DFT results

1. (100) orthorhombic La2YNi surface [#62], 10.4 Å thin film: hybrid DFT (HSE06) (remark: doubtful: it includes the strain energy of another functional's geometry) surface energy 1.04 J/m2
2. rhombohedral Sb2Se2Te [#166], Br_Te defect, 1/7 substitution: rVV10 substitution energy -0.78 eV
3. Cu7BiO12 [Im-3], neutral Cu vacancy (4-fold site), 40-atom cell: BEEF-vdW density of states within about 0.4 eV of the Fermi level 0.582 states/eV per atom
4. tetragonal YVO4 [#141], Ga_V defect, 1/8 substitution: DFT (LDA) net spin moment of the cell 0.000 μB, largest spin moment on one atom 0.000 μB